First-principles data

trigonal MoW$_{3}$S$_{4}$Te$_{4}$ (P3m1) / r2SCAN+D3(BJ) / softest optical mode frequency at q = 0 (negative if unstable) 15.53 cm⁻¹
Na2AgAuSe2 (P-6m2) / DFT-LDA / softest optical mode frequency at q = 0 (negative if unstable) -53.34 cm⁻¹
Al3B2As5 (Imm2) / DFT (PBEsol) / softest optical mode frequency at q = 0 (negative if unstable) 71.74 cm⁻¹
CsCl-type KH (Pm-3m), +1.2% biaxial strain in the (001) plane / PBE0 / softest optical mode frequency at q = 0 (negative if unstable) 367.9 cm⁻¹
triclinic Ta$_{2}$W (P$\bar{1}$) / MACE-MPA-0 (machine-learned potential) / softest optical mode frequency at q = 0 (negative if unstable) 95.87 cm⁻¹
SbAlPAs (R3m) / DFT (PBEsol) / softest optical mode frequency at q = 0 (negative if unstable) -36.80 cm⁻¹
tetragonal Co$_{2}$ZrHfAs$_{2}$ (P$\bar{4}$m2) / PET-OMat-S (machine-learned potential) / softest optical mode frequency at q = 0 (negative if unstable) 119.2 cm⁻¹
cubic ordered Mo$_{0.75}$W$_{0.25}$ (Fm$\bar{3}$m) / DFT (r2SCAN) / softest optical mode frequency at q = 0 (negative if unstable) 174.5 cm⁻¹